Simulation summary

CaTiF₅ (Immm, No. 71) by DFT-HSE06 (remark: not the ground state) -> calculated Eg 3.4 eV
YAlGeO5 (Pbam) by PET-OMat-S (machine-learned potential) -> atomic volume 11 A^3/atom